Computed values

Compound, System, Functional, Smallest bond length between C of the adsorbate and Ir of the surface [angstrom], Smallest bond length between O of the adsorbate and Ir of the surface [angstrom], Maximum C–H bond distance in the adsorbate [angstrom], Carbon–carbon bond length in the adsorbate [angstrom], Carbon–oxygen bond length in the adsorbate [angstrom], Oxygen–hydrogen bond length in the adsorbate [angstrom]
CH3CHOH adsorbed on Ir(111) precovered with 1.9 hfac per nm², "1.61 nm² cell, hfac: hexafluoroacetylacetonate", rev-vdW-DF2, 2.12, 2.19, 1.10, 1.51, 1.47, 1.02